Q: What does r²SCAN+rVV10 give for P63/mmc Ho(10-10) on Fm-3m SrO(100) (remark: this method failed a lab check: work of separation)?
A: The separation work is 1.26 J/m².

Task: estimate the r²SCAN+rVV10 result for palmierite-type Ba3V2O8(0001) deposited on cubic BaSnO3(100).
Answer: separation work 0.887 J/m², shortest interfacial contact distance 2.13 Å and interface dipole -2.44 eV

Task: estimate the r²SCAN+rVV10 result for P-AuBr(001) deposited on cubic GaAs(110).
Answer: separation work 0.184 J/m², shortest interfacial contact distance 3.41 Å and interface dipole 0.0139 eV

Task: estimate the r²SCAN+rVV10 result for cubic ZnGa2O4(111) deposited on rhombohedral Tl2O(0001).
Answer: separation work 1.20 J/m², shortest interfacial contact distance 2.46 Å and interface dipole 0.0526 eV

Task: estimate the r²SCAN+rVV10 result for orthorhombic PdP2O6(210) deposited on tetragonal BaTiO3(100).
Answer: separation work 0.769 J/m², shortest interfacial contact distance 2.00 Å and interface dipole 0.727 eV

Task: estimate the r²SCAN+rVV10 result for cubic Si(100) deposited on trigonal SnS2(0001), lattice match 2.
Answer: separation work 2.34 J/m², shortest interfacial contact distance 2.21 Å and interface dipole -1.09 eV

Task: estimate the r²SCAN+rVV10 result for body-centered tetragonal In(110) deposited on orthorhombic ZrGe2(010), lattice match 2.
Answer: separation work 1.72 J/m², shortest interfacial contact distance 2.75 Å and V_CPD -0.270 eV

Task: estimate the r²SCAN+rVV10 result for cubic NaF(100) deposited on monoclinic TaON(11-1).
Answer: separation work 0.677 J/m², shortest interfacial contact distance 2.12 Å and interface dipole -1.71 eV